| compound | system | theory | result |
|---|---|---|---|
| Al(OH)2(H2O)-NH2(aq) | prior to attack on the bond marked by the dash | ωB97M-V/SMD//B3LYP-D4 | Al–N(leaving group) Wiberg bond index 0.38; IAO charge on the central Al atom 1.56 e; IAO charge on the leaving N -0.83 e; E(HOMO) -10.860 eV; orbital energy of the possibly diffuse LUMO 0.547 eV |
| the intermediate in the aqueous cleavage of the Al-N bond of Al(OH)F(H2O)-NHAl(OH)2(H2O) (a cluster model of AlN) by F⁻ | 3 further explicit waters, etchant at 1 mol/L, a path on which the metal first binds the new group; at this point: with the bond whole and a new group other than water on the metal | ωB97M-V/SMD//B3LYP-D4 | Al–N(leaving group) Wiberg bond index 0.44; IAO charge on the central Al atom 1.53 e; IAO charge on the leaving N -1.06 e |